ordered AlSb0.5As0.5 (P-4m2, #115), manganese on the aluminum site (MnAl), alloy with an ordered atomic arrangement by DD-RSH-CAM → shortest Mn–As bond length, q = 0 2.56 Å, distance of the Mn atom from the lattice site, charge 0 0.16 Å, shortest Mn–As bond length, q = -1 2.58 Å, distance of the Mn atom from the lattice site, charge -1 0.12 Å
Al4Sb3As (P-43m), Mn on Al's site, an ordered alloy by DD-RSH-CAM → shortest Mn–As bond length, q = 0 2.55 Å, distance of the Mn atom from the lattice site, charge 0 0.16 Å, shortest Mn–As bond length, q = -1 2.58 Å, distance of the Mn atom from the lattice site, charge -1 0.10 Å